Calculated properties

compound & case & method & remark & result \\
\hline
rearranged form of bare β-Si3N4(0001), after replacing 2.0 N per nm² by 3 Cl each & reaction N(surface) + 3/2 Cl2(g) → 3 Cl(surface) + 1/2 N2(g), 1.50 nm² cell & HSE06//r2SCAN+rVV10 & not checked against measurements; a rebuilt layer, which a real surface needn't reach; its edge-sharing tetrahedra may be unusually reactive & mean reaction energy (from zero up to this coverage) -9.02 eV \\
gas-phase reaction PMe2(OtBu) → PMe2 + OtBu & - & a collision-limit estimate on r2SCAN-D4//PBE0-D3(BJ) & not checked against measurements & log10 of an upper bound on the high-pressure rate constant in s⁻¹ (200 °C) -16.4; log10 of an upper bound on the high-pressure rate constant in s⁻¹ (300 °C) -10.1; log10 of an upper bound on the high-pressure rate constant in s⁻¹ (400 °C) -5.6 \\